First-principles data

r²SCAN molecular dynamics gives the recoil ejection of Al from the surface of rearranged form of amorphous Al2O3 with OH (kick along the outward normal to the Al atom, which has 4 Al-O bonds to the surface and lies 3.04 Å below the highest atom, 1.11 nm² cell at 0 K, one trajectory after a recoil of 20.33 eV) (remark: a learned potential made the glass) an increase in potential energy at t = 4.53 fs of 1.57 eV, an increase in potential energy at t = 9.34 fs of 4.23 eV, an increase in potential energy at t = 13.73 fs of 6.83 eV, an increase in potential energy at t = 19.75 fs of 10.18 eV, an increase in potential energy at t = 26.98 fs of 12.66 eV and an increase in potential energy at t = 33.96 fs of 13.87 eV. r²SCAN molecular dynamics predicts that one impact of a neutral 25 eV Br atom on bare monoclinic HfO2(-111) (incident along the normal, on a line that passes 0.80 Å from O 1.2 Å below the top and 1.59 Å from Hf 1.2 Å below the top, slab at 0 K, depths below the host's highest atom, negative above it) (remark: one trajectory, not a mean) has an increase in potential energy at t = 46.7 fs of 10.89 eV, an increase in potential energy at t = 58.6 fs of 8.25 eV, an increase in potential energy at t = 123.7 fs of 17.18 eV, an increase in potential energy at t = 192.7 fs of 11.62 eV, an increase in potential energy at t = 279.2 fs of 8.65 eV and an increase in potential energy at t = 362.5 fs of 8.40 eV. r²SCAN molecular dynamics gives one impact of a neutral 25 eV Xe atom on bare W(110) slab (incident at 90° to the surface plane, undeflected path 0.87 and 0.84 Å from W atoms at the top and 2.1 Å below it, respectively, target temperature 0 K, depth increasing inward from the highest host atom) (remark: one trajectory, not a mean) an increase in potential energy at t = 273.8 fs of 5.22 eV and an increase in potential energy at t = 399.8 fs of 6.08 eV. r²SCAN molecular dynamics predicts that one impact of a neutral 25 eV Ar atom on partially F-exchanged H–Si(100)-(2×1), one H per dimer atom before 6.8 exchanges of H for F per nm² (incidence normal to the surface, impact site 0.1 Å from the uppermost Si atom, passing 0.59 Å from F sitting 1.5 Å above the top and 0.10 Å from Si sitting at the top, target at 0 K, depths relative to the host's topmost atom, positive down) (remark: one trajectory, not a mean) has an increase in potential energy at t = 285.9 fs of 10.33 eV and an increase in potential energy at t = 369.9 fs of 10.09 eV.